Calculated properties

1. Pd3Au2Al (C2/m), neutral Al vacancy, 36-atom cell, from the pure elements: HSE06 hybrid DFT (remark: doubtful: it includes the strain energy of another functional's geometry) formation energy E_f 3.35 eV